First-principles data

According to mBJ, W_Ca in orthorhombic CaF₂ in Pnma (sublattice concentration 1/8) has a net spin magnetization integrated over the cell of 4 μ_B and a highest spin moment of any atom of 3.616 μ_B.
According to r2SCAN, a neutral Cd vacancy (site 3 of 5) in MgCd5S6 in P3m1 (48-atom cell) (remark: doubtful: the moment doesn't fit the electron count, so bands are partly filled on this k-mesh) has a net spin magnetization integrated over the cell of 1.878 μ_B and a highest spin moment of any atom of 0.353 μ_B.
At the vdW-DF-C09 level, Se_Ga in rhombohedral InGaZnO₄ in R3m (sublattice concentration 1/4) shows a net spin magnetization integrated over the cell of 1 μ_B and a highest spin moment of any atom of 0.497 μ_B.
According to PBEsol, In_Sr in cubic SrTiO₃ (sublattice concentration 1/8) has a net spin magnetization integrated over the cell of 1 μ_B and a highest spin moment of any atom of 0.420 μ_B.
According to DD-RSH-CAM, Li_Th⁰ in monoclinic Li₂ThTl₂S₄ in C2/m (36-atom supercell) (remark: doubtful) has a net spin magnetization integrated over the cell of 0.500 μ_B and a highest spin moment of any atom of 0.059 μ_B.
At the WC level, Co_Ga in triclinic Rb₃GaF₆ in P-1 (sublattice concentration 1/4) shows a net spin magnetization integrated over the cell of 4 μ_B and a highest spin moment of any atom of 3.079 μ_B.
At the PBEsol level, Ni substituting for Pd in HfCoPdIn in F-43m (1 in 8) (remark: doubtful) shows a net spin magnetization integrated over the cell of 3.438 μ_B.
At the BEEF-vdW level, Bi_Te in trigonal GaAlTeS in P3m1 (sublattice concentration 1/9) (remark: doubtful: the moment doesn't fit the electron count, so bands are partly filled on this k-mesh) shows a net spin magnetization integrated over the cell of 0.553 μ_B and a highest spin moment of any atom of 0.100 μ_B.
According to PBEsol+SOC, Ru_V in tetragonal scheelite BiVO₄ in I4₁/a (sublattice concentration 1/4) (remark: doubtful: the moment doesn't fit the electron count, so bands are partly filled on this k-mesh) has a net spin magnetization integrated over the cell of 1.647 μ_B, a highest spin moment of any atom of 0.983 μ_B and a maximum absolute local orbital moment of 0.036 μ_B.
According to r2SCAN+rVV10, a neutral Mg vacancy (site 1 of 3) in Mg5NiO6 in C2/m (36-atom cell) has a net spin magnetization integrated over the cell of 4 μ_B and a highest spin moment of any atom of 1.396 μ_B.
According to PBEsol, V_Ga⁰ (site 4 of 4) in triclinic In₂Ga₂P₃As in P1 (32-atom supercell) (remark: doubtful: the moment doesn't fit the electron count, so bands are partly filled on this k-mesh) has a net spin magnetization integrated over the cell of 0.893 μ_B and a highest spin moment of any atom of 0.268 μ_B.
At the vdW-DF-C09 level, Sb_Te (10-fold site) in tetragonal Tl₄PbTe₃ in I4/mcm (with 16.7% antimony) (remark: doubtful) shows a net spin magnetization integrated over the cell of 0.379 μ_B and a highest spin moment of any atom of 0.158 μ_B.
At the HLE16 level, Hf_V in orthorhombic NbVO₅ in Pnma (sublattice concentration 1/4) (remark: doubtful: the moment doesn't fit the electron count, so bands are partly filled on this k-mesh) shows a net spin magnetization integrated over the cell of 0.609 μ_B and a highest spin moment of any atom of 0.235 μ_B.
According to PBEsol+SOC, V_Pu⁰ in trigonal Pu₂O₂S in P-3m1 (30-atom supercell) (remark: doubtful: the moment doesn't fit the electron count, so bands are partly filled on this k-mesh) has a net spin magnetization integrated over the cell of 47.86 μ_B, a highest spin moment of any atom of 4.480 μ_B and a maximum absolute local orbital moment of 2.200 μ_B.
According to PBEsol, Mn_Ru in 6H-perovskite NaBa₃Ru₂O₉ (sublattice concentration 1/4) (remark: not the ground state) has a net spin magnetization integrated over the cell of 9 μ_B and a highest spin moment of any atom of 1.740 μ_B.
At the mBEEF level, Ag substituting for W in scheelite-type BaWO4 in I41/a (1 in 4) shows a net spin magnetization integrated over the cell of 3 μ_B and a highest spin moment of any atom of 0.639 μ_B.
At the AK13 level, C_N (site 2 of 4) in tetragonal Ga₆AlN₇ in I-4m2 (with 7.14% carbon) (remark: doubtful) shows a net spin magnetization integrated over the cell of 1.003 μ_B.
At the vdW-DF2 level, Ta_Sc in tetragonal Sc₂Pt₉Ni in P4/mmm (sublattice concentration 1/4) (remark: doubtful) shows a net spin magnetization integrated over the cell of 1.756 μ_B and a highest spin moment of any atom of 0.509 μ_B.
According to mTASK, Ge_B (site 2 of 2) in triclinic LiZnBO₃ in P-1 (sublattice concentration 1/8) has a net spin magnetization integrated over the cell of 1 μ_B and a highest spin moment of any atom of 0.359 μ_B.
At the HSE06+D3(BJ) level, Hg_Ga (site 1 of 3) in monoclinic GaTe (with 5.56% mercury) (remark: doubtful) shows a net spin magnetization integrated over the cell of 0.492 μ_B and a highest spin moment of any atom of 0.060 μ_B.
According to optPBE-vdW, V_Fr⁰ in monoclinic FrNbOBr₄ in C2 (35-atom supercell) has a net spin magnetization integrated over the cell of 1.002 μ_B and a highest spin moment of any atom of 0.362 μ_B.
According to PBEsol, V_Bi⁰ in a sheet of BiRhBr₆ (32-atom supercell) has a net spin magnetization integrated over the cell of 3 μ_B and a highest spin moment of any atom of 0.337 μ_B.
According to PBEsol, Al_Mo in a sheet of MoTe₂ (with 6.25% aluminum) has a net spin magnetization integrated over the cell of 3 μ_B and a highest spin moment of any atom of 0.321 μ_B.
At the PBEsol level, Sc_Ca in rhombohedral SrCaNI in R3m (sublattice concentration 1/7) (remark: doubtful) shows a net spin magnetization integrated over the cell of 0.479 μ_B and a highest spin moment of any atom of 0.018 μ_B.
According to HSE06, P_S (site 3 of 3) in rhombohedral Zn₆S₅Te in R3 (sublattice concentration 1/20) (remark: doubtful) has a net spin magnetization integrated over the cell of 1 μ_B.
At the r2SCAN level, P substituting for O in HfGeO4 in C2/c (1 in 16) shows a net spin magnetization integrated over the cell of 1 μ_B and a highest spin moment of any atom of 0.303 μ_B.
According to r2SCAN+D3(BJ), Ge_N in monoclinic AgNCO in P2₁/m (sublattice concentration 1/8) has a net spin magnetization integrated over the cell of 1 μ_B and a highest spin moment of any atom of 0.081 μ_B.
At the r2SCAN level, Nᵢ⁰ in monoclinic Sc₃In₂Al₃N₈ in P2/m (32-atom supercell) shows a net spin magnetization integrated over the cell of 1 μ_B and a highest spin moment of any atom of 0.219 μ_B.
According to r2SCAN+D3(BJ), Sn_P in rhombohedral Al₂NP in R3m (sublattice concentration 1/7) has a net spin magnetization integrated over the cell of 1 μ_B and a highest spin moment of any atom of 0.049 μ_B.
According to LDA, Ga substituting for Ti (site 1 of 3) in Li4Ti5O12 in C2/c (1 in 10) has a net spin magnetization integrated over the cell of 1.001 μ_B and a highest spin moment of any atom of 0.536 μ_B.
According to PBEsol, Bi_Se (site 2 of 3) in monoclinic Cd₆S₂Se₃Te in Cm (sublattice concentration 1/9) (remark: doubtful: the moment doesn't fit the electron count, so bands are partly filled on this k-mesh) has a net spin magnetization integrated over the cell of 0.865 μ_B and a highest spin moment of any atom of 0.167 μ_B.
According to r2SCAN, V_P⁰ (site 4 of 8) in monoclinic In₃Ga₂Al₃P₈ in Pm (32-atom supercell) (remark: doubtful: the moment doesn't fit the electron count, so bands are partly filled on this k-mesh) has a net spin magnetization integrated over the cell of 0.556 μ_B and a highest spin moment of any atom of 0.057 μ_B.